Formula	Space group	Case	Functional	Remark	Result
wurtzite AlN	P63mc	La on Al's site, neutral, 1e20 defects/cm³, averaged over directions	r²SCAN + T-matrix and Boltzmann transport	this method missed its lab check	κ_lat at 300 K with the defects modeled as pure mass disorder 133 W/(m K); lattice thermal conductivity at 300 K with defect scattering from force-constant changes only 142 W/(m K)
decomposition of chemisorbed or physisorbed Al(CH3)F2 to surface-bound Al(CH3)F and F on Al/Co-terminated CoAl(110)	-	-	harmonic transition-state theory on RPBE//rev-vdW-DF2	-	log₁₀ of the forward rate constant kf (s⁻¹) at 200 °C 6.5; log₁₀ of the forward rate constant kf (s⁻¹) at 300 °C 7.7; log₁₀ of the forward rate constant kf (s⁻¹) at 400 °C 8.6; base-10 logarithm of the per-site reverse rate constant in s⁻¹ at 300 °C and unit coverages 11.9; reactive sticking coefficient at 300 °C (log10) -2.0
the gas-phase ion-pair formation e⁻ + In(EtCp)Me2 → InMe2⁺ + EtCp⁻ + e⁻	-	-	B2GP-PLYP-D3(BJ)//ωB97X-D3(BJ)	not checked against measurements	reaction threshold energy from thermochemistry at 0 K 6.73 eV
amorphous In-Ga-Zn oxide (In:Ga:Zn = 2:1:1)	-	O atom (bonded to 2 In, 1 Ga and 1 Zn; 2.79 Å from the defect) at an O vacancy holding one H (charge -1; as H on metal; the missing O was bonded to 1 In, 1 Ga and 1 Zn; nearest metals In at 2.2 Å, In at 2.6 Å, Ga at 3.3 Å, Zn at 3.6 Å and Ga at 3.8 Å)	LAK on r²SCAN geometries	such values missed their lab check; a learned potential made the glass; it may ionize in a larger cell; metals trap two of the electrons, and in HSE06 such forms are almost never as stable as charge +1; includes a lasting rearrangement of the glass	¹⁷O C_Q -0.98 MHz